Calculations on the (0001) surface plane of hcp lutetium (10.7 Å slab) with PBEsol yield a work function of 3.45 eV. Measurements on Lu (hcp, P63/mmc) find a work function of 3.3 eV.
Calculations on an isolated sheet of TiVP2Te6 (No. 5) (1-layer) with rVV10 yield a work function of 4.55 eV.